DFT results

rev-vdW-DF2 gives MoO(OH)Cl$_2$ bound to the (001) face of β-Mo$_2$N terminated by both molybdenum and nitrogen a nearest-neighbour distance from adsorbate Mo to surface Mo of 2.78 Å, a shortest Cl-Mo distance (adsorbate Cl, surface Mo) of 2.48 Å, a shortest O-Mo distance (adsorbate O, surface Mo) of 2.01 Å, a longest molybdenum-chlorine bond length in the adsorbate of 2.49 Å, a longest molybdenum-oxygen bond length in the adsorbate of 2.06 Å and a length of the O–H bond in the adsorbed state of 0.98 Å. rev-vdW-DF2 predicts that HBr on Si-terminated Mo$_5$Si$_3$(110) has a change in zero-point energy upon adsorption of -0.02 eV, a q$_{Bader}$(ads) of -0.25 e, a Δφ on adsorption at 1.01 nm² per adsorbate of 0.41 eV and a highest harmonic vibrational frequency of the adsorbate of 1256 1/cm. r²SCAN gives a Zn atom (bonded to 4 O; 3.47 Å from the defect) at interstitial H (charge +1; as a hydroxyl; nearest metals In at 2.5 Å, In at 2.7 Å, In at 2.7 Å, Zn at 2.7 Å and Ga at 2.7 Å) in a-InGaZnO$_4$ model prepared by cooling at 3 K/ps (remark: not checked against measurements; a learned potential made the glass; without the cell's charged background, about 0.2 eV higher per unit of positive charge; with the core hole its sign may differ) a Zn 1s binding energy shift in the initial-state approximation, relative to the Zn mean in the pristine film of 0.52 eV and an initial-state ΔBE(Zn 1s) vs. the same atom without the defect of 0.17 eV. DD-PBE0 predicts that N-doped amorphous Ga-Zn-O (one N_O, Ga:Zn = 1:1) (O site, original bond lengths 1.79 Å (Ga), 1.90 Å (Zn), 1.95 Å (Zn)) (remark: a learned potential made the glass; not checked against measurements, and a related check on crystals missed; one site in one model) has a V_O filling energy per ½N$_2$ (charge 0 vacant, -1 occupied, ε$_F$ at the CBM, negative if energy is released) of -0.56 eV and a V_O filling energy per ½N$_2$ (charge +2 vacant, -1 occupied, ε$_F$ at the CBM, negative if energy is released) of -3.40 eV. optB88-vdW//rev-vdW-DF2 gives the Mo(OH)Cl$_4$(a) + H(a) → MoCl$_4$(a) + H$_2$O(a) reaction on the Si-terminated (10-11) slab of hexagonal MoSi$_2$ (remark: the same calculation in rev-vdW-DF2 missed its lab check; the surface itself rearranges; the saddle is only one stage's, and another may be higher; DFT didn't follow the whole path) an activation barrier with respect to the separately adsorbed reactants of 1.99 eV. r2SCAN on r2SCAN+rVV10 geometries predicts that a free-standing HfO$_2$ slab (parent phase: monoclinic P21/c, orientation: (001), cation layers: 6) (after adsorption of 3 H$_2$O per 26 Å² on each of the two surfaces) (remark: not checked against measurements) has an energy with respect to the bulk monoclinic (P21/c) phase and isolated H$_2$O at 0 K of -132.4 meV per cation. transition-state theory on rev-vdW-DF2//r2SCAN+rVV10 gives the reaction [C2H3O2]* + MoCp2H2 → H* + [C2H3O2]MoH(C5H5)2* (MoCp2H2 = bis(cyclopentadienyl)dihydridomolybdenum) at a full inhibitor layer of acetic acid (bound by AcOH → C2H3O2* + ½ H2; 5.6 per nm²) on bare (100) face of TiN (cell footprint 1.78 nm², gas pressure set to 10 Pa) (remark: not checked against measurements; a higher saddle may lie on the way; an unconfirmed saddle; with estimated vibrations) an Arrhenius activation energy E$_a$ with the adsorbed state as initial state, T = 250 °C of 3.26 eV, a log10(k/s⁻¹) from the adsorbed state at 250 °C of -19.1, a log10 of the rate constant of the reverse reaction in s⁻¹ at 250 °C of 2.1 and a log10 of the site-normalised forward rate (s⁻¹) at 250 °C, reverse step neglected of -29.1. r²SCAN gives Nb on Hf's site in a stack of monoclinic HfO2(010) between Mo(110) electrodes with 5.6 more O per nm² (3.2 Å from the electrode's outer plane at interface 1, in the monoclinic HfO2, at a site bonded to 7 O, 9.4×10¹³ per cm²) (remark: one site in one model; only its sign was checked against measurements) a ΔSBH for electrons (positive = increase in effective work function) of -0.15 eV. transition-state theory on r2SCAN+rVV10 (no better than guessing on published processes) predicts that the initial uptake of tricarbonyl(trimethylenemethane)ruthenium after the inhibitor acetic acid (100 Pa; a full layer wherever it stays) on bare Mo(110) versus amorphous SiO2 with 4.1 OH per nm² (precursor at 10 Pa) (remark: this method missed its lab check on sticking probabilities; first steps on ideal surfaces, not a film's selectivity; one patch of a glass that a learned potential made; the reference surface relaxed to a lower form; the slab has a lower form; this approach missed its lab check on selectivity; uptake on SiO2 may be too high) has a lg of the substrate-to-substrate uptake rate ratio, Mo(110) divided by SiO$_2$, T = 150 °C of 16.0. r2SCAN + Landauer transport gives the (101)[010] symmetric tilt grain boundary in C11b WSi$_2$ (remark: this method missed its lab check on pure metals' clean boundaries; sensitive to the cell, as the crystal has few channels; may not be converged) a specific resistance of 3.22 fΩ m², an average electron reflection coefficient of 31.9 % and a Landauer conductance per unit cross-sectional area of 0.09912 ×10¹⁵ S/m². ωB97M-V//ωB97X-D3(BJ) predicts that the gas-phase ion-pair formation e⁻ + Al(iBu)Cl2 → AlCl2⁻ + iBu⁺ (rearranged) + e⁻ (remark: not checked against measurements) has a 0 K thermochemical threshold energy of 7.44 eV. DD-PBE0 on HSE06 geometries gives a carbon atom occupying a nitrogen lattice site next to a carbon atom occupying a nitrogen lattice site in sinoite (disilicon dinitride oxide) (charge +1, spin 1/2, about C1 symmetry, nucleus: Si with 1 O at 1.59 Å, 1 N at 1.70 Å and 2 C at 1.82 to 1.84 Å, 1.82 Å from the atom with the most spin) (remark: this charge is never the stable one) an atomic spin population (Voronoi partitioning) of 0.025 electrons. r2SCAN+rVV10 gives a slab model of the orthorhombic Pca21 Hf$_{0.5}$Zr$_{0.5}$O$_2$ (001) surface (free-standing, 2 cation layers) (2 H$_2$O adsorbed per side and 1 H⁺ moved to the negative side from the positive side for every 26 Å², alternately stacked Hf and Zr planes, polar direction parallel to c) (remark: not checked against measurements; sensitive to the arrangement of H; the k-mesh can miss a band edge) an electron affinity E$_{vac}$ − E$_C$ (bulk E$_C$, surface with positive bound polarization charge) of 1.48 eV and an EA (bulk band edge, negative polar face) of 1.65 eV. ωB97M-V//ωB97X-D3(BJ) gives Cl⁻ formation from gaseous TiCl$_3$(OH) by electron-induced ion-pair dissociation, leaving TiCl$_2$(OH)⁺ (remark: not checked against measurements) a 0 K thermochemical threshold energy of 8.80 eV. r2SCAN + Landauer transport predicts that a symmetric Σ5 [001] tilt grain boundary on the (310) plane of CsCl-type RuAl containing Si in place of Ru (solute coverage 1.18 atoms/nm²) (remark: this method missed its lab check on pure metals' clean boundaries; may not be converged) has a solute-induced increase in specific grain boundary resistance of -0.060 fΩ m², a specific resistance of 2.34 fΩ m², an average electron reflection coefficient of 75.4 % and a Landauer conductance per unit cross-sectional area of 0.3223 ×10¹⁵ S/m². r2SCAN+rVV10 gives MoO2Br2 adsorbed on bare Pt(111) (1.07 nm² cell) (remark: its electronic state is in doubt; the adsorbed molecule has a nearly broken bond) a nearest-neighbour distance from the molecule's Mo to surface Pt of 2.47 Å, a nearest-neighbour distance from the molecule's Br to surface Pt of 2.45 Å, a nearest-neighbour distance from the molecule's O to surface Pt of 2.10 Å, a maximum fractional increase in the molecule's Mo-Br bond length upon adsorption of 23 % and a net Bader charge on the adsorbed molecule of -0.05 e.